Formula & Symmetry & Functional & low-frequency dielectric constant & experiment \\
\hline
Rb$_{2}$PdSe$_{2}$ & Immm & r2SCAN and r2SCAN+rVV10 & 8.6 & - \\
lanthanum aluminium oxide & Imma & DFT (r2SCAN) & 26.9 & LaAlO3 (phase not stated): static permittivity 24 \\
spinel Lu$_{2}$MgSe$_{4}$ & - & r2SCAN and r2SCAN+rVV10 & 11.9 & - \\
Ca2CrO3(PO4) & Cm & r2SCAN+U and HSE06 & 9.1 & - \\
cobalt metaborate & C2/c & r2SCAN+U and HSE06 & 8.8 & - \\
CsVO(PO$_{4}$) & P2$_{1}$2$_{1}$2$_{1}$ & r2SCAN+U and HSE06 & 5.4 & - \\
Sr$_{2}$CrTaO$_{6}$ & I4/m & r2SCAN+U and HSE06 & 21.4 & - \\
ZnCoTeO6 & P-31c & r2SCAN+U and HSE06 & 13.9 & - \\
SrCa$_{2}$BiN & P4/mmm & r2SCAN and r2SCAN+rVV10 & 26.7 & - \\
Mn$_{3}$TiO$_{8}$ & P6$_{3}$mc & r2SCAN+U and HSE06 & 18.8 & - \\
AuInS2 & R-3m & DFT (r2SCAN) & 10.8 & - \\
Na$_{3}$SiO$_{3}$(OH)·H$_{2}$O & P2$_{1}$/c & DFT (r2SCAN) & 5.7 & - \\
Cs$_{3}$(B$_{12}$H$_{12}$)Br & R$\bar{3}$m & DFT (r2SCAN) & 5.4 & - \\
Sr2YBiO6 & P21/c & DFT (r2SCAN) & 18.2 & - \\
ordered In$_{0.25}$Ga$_{0.75}$N & Cm & DFT (r2SCAN) & 10.9 & - \\
Ag2FeAlO4 & P-3m1 & r2SCAN+U and PBEsol+U & 13.5 & - \\
dirubidium trisulfide & Cmc2$_{1}$ & r2SCAN and r2SCAN+rVV10 & 6.3 & - \\
SrNi$_{2}$(AsO$_{4}$)$_{2}$ & R$\bar{3}$ & r2SCAN+U and HSE06 & 14.9 & - \\
VSb(PO$_{4}$)$_{2}$ & P2$_{1}$/m & r2SCAN+U and HSE06 & 10.4 & - \\
DyAl$_{3}$Cl$_{12}$ & P3$_{1}$12 & r2SCAN and r2SCAN+rVV10 & 4.0 & - \\
SrLa$_{2}$Cr$_{2}$O$_{7}$ & I4/mmm & r2SCAN+U and HSE06 & 21.8 & - \\
CaIn$_{2}$TiO$_{6}$ & R3 & DFT (r2SCAN) & 16.9 & - \\
YMgGaS$_{4}$ & Imma & DFT (r2SCAN) & 13.2 & - \\
Co$_{3}$B$_{7}$O$_{13}$Cl & R3c & r2SCAN+U and HSE06 & 7.8 & - \\
AgCoPdO$_{4}$ & Imma & r2SCAN+U & 14.9 & - \\
C$_{18}$H$_{32}$MnN$_{2}$O$_{8}$P$_{2}$ & P$\bar{1}$ & r2SCAN+rVV10 and HSE06 & 3.7 & - \\
Sr$_{6}$Sb$_{2}$AsP & P2$_{1}$/c & r2SCAN and r2SCAN+rVV10 & 18.1 & - \\
indium trifluoride & Pm$\bar{3}$m & DFT (r2SCAN) & 5.4 & - \\
AgIn$_{2}$SbTe$_{2}$ & Cmc2$_{1}$ & r2SCAN and r2SCAN+rVV10 & 16.2 & - \\
Ca$_{2}$Bi$_{10}$O$_{17}$ & P1 & r2SCAN and r2SCAN+rVV10 & 34.5 & - \\
AgMgRhF$_{6}$ & P$\bar{3}$1c & DFT (r2SCAN) & 5.5 & - \\
Cs2Li2GeO4 & P-1 & DFT (r2SCAN) & 9.2 & - \\